Computed values

[transition-state theory on rev-vdW-DF2 on r²SCAN+rVV10 geometries] one He atom on free-standing monolayer 1H-WSe2 with two Se vacancies, one in each face and as close as they can be (remark: not checked against measurements; bonds of the sheet break open; rough, by a factor of ten or more; no tunnelling): common logarithm of the passage rate in s⁻¹ through one opening from gas at 1 bar and 25 °C = -63.7, common logarithm of the passage rate in s⁻¹ through one opening from gas at 1 bar and 400 °C = -24.5
[transition-state theory on RPBE-D3(0) on r²SCAN+rVV10 geometries] one Ne atom on free-standing graphene with a six-atom hole (one ring) whose 6 rim atoms each carry one H (remark: not checked against measurements; rough, by a factor of ten or more; no tunnelling): common logarithm of the passage rate in s⁻¹ through one opening from gas at 1 bar and 25 °C = -7.1, common logarithm of the passage rate in s⁻¹ through one opening from gas at 1 bar and 400 °C = 0.4
[transition-state theory on RPBE-D3(0) on r²SCAN+rVV10 geometries] one Ne atom on free-standing monolayer h-BN with a divacancy (remark: not checked against measurements; bonds of the sheet break open; rough, by a factor of ten or more; no tunnelling): common logarithm of the passage rate in s⁻¹ through one opening from gas at 1 bar and 25 °C = -51.7, common logarithm of the passage rate in s⁻¹ through one opening from gas at 1 bar and 400 °C = -19.3
[transition-state theory on RPBE-D3(0) on r²SCAN+rVV10 geometries] one Ne atom on free-standing pristine monolayer 1H-MoS2 (remark: not checked against measurements; rough, by a factor of ten or more; no tunnelling): common logarithm of the passage rate in s⁻¹ through one opening from gas at 1 bar and 25 °C = -139.6, common logarithm of the passage rate in s⁻¹ through one opening from gas at 1 bar and 400 °C = -58.6
[transition-state theory on r²SCAN+rVV10] one H2 molecule on free-standing graphene with a divacancy (remark: not checked against measurements; the molecule can also react with the sheet; rough, by a factor of ten or more; no tunnelling): common logarithm of the passage rate in s⁻¹ through one opening from gas at 1 bar and 25 °C = -71.1, log10 A (through-sheet barrier-crossing prefactor A in s⁻¹ per opening, from gas at 1 bar, 25 °C) = 2.1, common logarithm of the passage rate in s⁻¹ through one opening from gas at 1 bar and 400 °C = -28.0, log10 A (through-sheet barrier-crossing prefactor A in s⁻¹ per opening, from gas at 1 bar, 400 °C) = 4.4
[transition-state theory on r²SCAN+rVV10] one P atom on ML h-BN (freestanding, no defects) (remark: not checked against measurements; bonds of the sheet break open; the guest pulls one of the sheet's atoms from its place; the atom probably desorbs more easily than it passes; assumes that the spin changes freely; rough, by a factor of ten or more; no tunnelling): lg(k_cross/s⁻¹) for the barrier through the sheet (from the landing site, 25 °C) = -90.0, log10 of the prefactor for crossing the barrier through the sheet in s⁻¹ (from where it lands, 25 °C) = 9.7, lg(k_cross/s⁻¹) for the barrier through the sheet (from the landing site, 400 °C) = -34.2, log10 of the prefactor for crossing the barrier through the sheet in s⁻¹ (from where it lands, 400 °C) = 9.9
[transition-state theory on rev-vdW-DF2 on r²SCAN+rVV10 geometries] one Kr atom on free-standing monolayer h-BN with a four-atom hole (one N and its three neighbours) whose 6 rim atoms are replaced by O (remark: not checked against measurements; rough, by a factor of ten or more; no tunnelling): common logarithm of the passage rate in s⁻¹ through one opening from gas at 1 bar and 25 °C = -28.8, common logarithm of the passage rate in s⁻¹ through one opening from gas at 1 bar and 400 °C = -9.6
[transition-state theory on HSE06-D3(BJ) on r²SCAN+rVV10 geometries] one He atom on free-standing monolayer h-BN with a ten-atom hole (two fused rings) whose 8 rim atoms each carry one H, the relaxed defect's two sides differ, and one is called the upper (remark: not checked against measurements; rough, by a factor of ten or more; no tunnelling): common logarithm of the passage rate in s⁻¹ through one opening from gas at 1 bar and 25 °C = 6.3, common logarithm of the passage rate in s⁻¹ through one opening from gas at 1 bar and 400 °C = 7.2